DFT results

With RPBE//rev-vdW-DF2, we obtain for the reaction HCOOH* → HCO* + OH* on Ru(10-15) precovered with 0.6 cymene per nm² (1.69 nm² cell, cymene: p-cymene) (remark: the search may have missed a lower arrangement of the layer) a reverse barrier referenced to the products adsorbed separately of 1.33 eV.

Calculations on the breakup of surface-bound Mo(C6H6) into surface-bound Mo and C6H6 fragments on (110)-oriented molybdenum predosed with oxygen to a surface density of 10.7 atoms/nm² (slab cell with a surface area of 1.12 nm²) with optB88-vdW//rev-vdW-DF2 (remark: the same calculation in rev-vdW-DF2 missed its lab check on clean surfaces' barriers; the layer rearranges into a higher form than its reference, and a lower one may exist; the layer has a lower arrangement that the search missed; only an estimate, as no saddle converged) yield a reverse barrier referenced to the products adsorbed separately of 1.02 eV.

Calculations on the decomposition of adsorbed HCl to Cl and H adatoms on Si-terminated tetragonal-phase MoSi2(112) already carrying 9.7 N adatoms per square nanometer (slab cell with a surface area of 1.24 nm²) with RPBE//rev-vdW-DF2 (remark: the surface itself rearranges; the layer rearranges into a lower form than its reference; the layer has a lower arrangement that the search missed; the barrier may be too high, as the path starts above the reactants' lowest state; may include a further rebuilding of the surface) yield a reverse barrier referenced to the products adsorbed separately of 2.61 eV.

With RPBE//rev-vdW-DF2, we obtain for the reaction C6H6* → cyclo[CCHCHCHCHCH]* + H* on Si-terminated C54-TiSi2(111) precovered with 18.4 Si per nm² (slab cell with a surface area of 1.36 nm²) (remark: the surface itself rearranges; the layer rearranges into a lower form than its reference; an adsorbed state may be short-lived; the layer is metastable; only an estimate, as no saddle converged) a reverse barrier referenced to the products adsorbed separately of 1.64 eV.

With optB88-vdW//rev-vdW-DF2, we obtain for the reaction CN* → C* + N* on Si-terminated CoSi2(111) precovered with 16.1 Si per nm² (slab cell with a surface area of 1.12 nm²) (remark: the same calculation in rev-vdW-DF2 missed its lab check on clean surfaces' barriers; the surface itself rearranges; the saddle has no imaginary mode on a rigid slab; the products may have a lower form, or attract) a reverse barrier referenced to the products adsorbed separately of 0.63 eV.

With RPBE//rev-vdW-DF2, we obtain for H2* → 2 H* on H-precovered Rh(211) (15.0 H/nm²) (slab cell with a surface area of 1.07 nm²) (remark: getting through the layer probably has a higher barrier) a reverse barrier referenced to the products adsorbed separately of 0.56 eV and a saddle-point energy with respect to the gaseous reactant of 0.18 eV.